Calculated properties

Q: What does r²SCAN ΔSCF on r²SCAN+rVV10 geometries give for a surface Si atom (bonded to H and 2 Si, and to C of the adsorbate; 1.6 Å below the adsorbate-free surface's top heavy atom) beside reacted acetic acid (inserted into a surface Si-Si bond) on Si(100)-(2×1), with one NH2 and one H on each dimer, and every NH2 on the same side of the row (coverage 0.85 per nm²) (remark: other products may be lower)?
A: The Si 2p3/2 XPS peak position on a binding-energy scale zeroed at the adsorbate-free surface's vacuum level and calibrated with one measured line is 103.79 eV, the XPS chemical shift of Si 2p3/2 from the substrate component is 0.54 eV, the initial-state contribution to the Si 2p3/2 core-level shift relative to the substrate peak is 0.09 eV and the core-hole screening contribution to the Si 2p3/2 BE shift relative to the substrate signal is 0.45 eV.